Computed values

Crystal & Case & Method & Remark & avg. effective CN of Nd & Average nearest-neighbor bond length of Nd [Å] & Average net Bader charge per Nd atom [e] & Shortest Nd–Nd distance [Å] & Minimum distance r$_{min}$ from Nd to the O vacancy site [Å] & avg. bond-vector change (far from dopants) [Å] \\
\hline
substrate-free ZrO$_2$ film with a thickness of 6 cation layers, cut parallel to the (001) plane of the polar Pca21 crystal & polar axis c, 1×2 cell, with 2 × (OH⁻ added on the positive face and H⁺ added on the negative face), doped with 2 Nd for Zr and 1 O vacancy per 53 Å² cell, dopants in the outermost cation layer at the polarization's positive face & r²SCAN+rVV10 & not checked against measurements; includes a lasting rearrangement of the host & 6.25 & 2.420 & 2.19 & 3.66 & 2.35 & 0.02 \\